r²SCAN+rVV10 gives Al1 As1 Be2 Se2 [Pmn21, no. 31] a m*e along the lightest axis of 0.24 m_e, a maximum directional electron effective mass of 0.78 m_e, a conduction-band density of states effective mass of 0.40 m_e, an interband spacing to the next-higher band at the electron band edge of 1.32 eV, a minimum CB to CB+1 separation ΔE_min around the CBM of 1.15 eV and a smallest principal effective mass of holes of 0.17 m_e.
r²SCAN predicts that Bi2 I1 In1 Se4 [R3m, no. 160] has a m*e along the lightest axis of 0.28 m_e, a maximum directional electron effective mass of 17.38 m_e, a conduction-band density of states effective mass of 0.61 m_e, an interband spacing to the next-higher band at the electron band edge of 0.68 eV, a minimum CB to CB+1 separation ΔE_min around the CBM of 0.63 eV and a smallest principal effective mass of holes of 1.27 m_e.
r²SCAN predicts that P2 Se6 Zn2 [R-3, no. 148] has a m*e along the lightest axis of 0.15 m_e, a maximum directional electron effective mass of 0.74 m_e, a conduction-band density of states effective mass of 0.25 m_e, an interband spacing to the next-higher band at the electron band edge of 0.77 eV, a minimum CB to CB+1 separation ΔE_min around the CBM of 0.69 eV and a smallest principal effective mass of holes of 0.50 m_e.
r²SCAN gives Pd1 S3 Se1 Zr2 [Pm, no. 6] a m*e along the lightest axis of 0.35 m_e, a maximum directional electron effective mass of 1.20 m_e, a conduction-band density of states effective mass of 0.53 m_e, an interband spacing to the next-higher band at the electron band edge of 0.52 eV, a minimum CB to CB+1 separation ΔE_min around the CBM of 0.43 eV and a smallest principal effective mass of holes of 0.40 m_e.
r²SCAN gives Ac1 H1 Sn1 Zn1 [P3m1, no. 156] a m*e along the lightest axis of 0.41 m_e, a maximum directional electron effective mass of 0.50 m_e, a conduction-band density of states effective mass of 1.71 m_e, an interband spacing to the next-higher band at the electron band edge of 2.51 eV, a minimum CB to CB+1 separation ΔE_min around the CBM of 1.09 eV and a smallest principal effective mass of holes of 0.11 m_e.
r²SCAN+rVV10 predicts that Ge2 Se3 Zn1 [R3m, no. 160] has a m*e along the lightest axis of 0.25 m_e, a maximum directional electron effective mass of 0.28 m_e, a conduction-band density of states effective mass of 1.03 m_e, an interband spacing to the next-higher band at the electron band edge of 1.54 eV, a minimum CB to CB+1 separation ΔE_min around the CBM of 0.91 eV and an abs(Ec↑ − Ec↓) of 0.00 eV.
r²SCAN+rVV10 gives H1 K1 Se1 [R3m, no. 160] a m*e along the lightest axis of 0.34 m_e, a maximum directional electron effective mass of 0.37 m_e, a conduction-band density of states effective mass of 0.34 m_e, an interband spacing to the next-higher band at the electron band edge of 2.64 eV, a minimum CB to CB+1 separation ΔE_min around the CBM of 2.52 eV and a smallest principal effective mass of holes of 1.50 m_e.
GGA-PBE gives BaCu2S2 [I4/mmm] a m*e along the lightest axis of 0.218 m_e, a maximum directional electron effective mass of 2.72 m_e, a conduction-band density of states effective mass of 0.451 m_e, an interband spacing to the next-higher band at the electron band edge of 0.80 eV, a smallest principal effective mass of holes of 1.476 m_e and an effective hole mass mh* along the direction of largest mass of 2.738 m_e.